First-principles data

| crystal | space group | theory | formation enthalpy [eV/atom] |
|---|---|---|---|
| Zr3NbFe2 | P4/mmm | r²SCAN+rVV10 | 0.1 |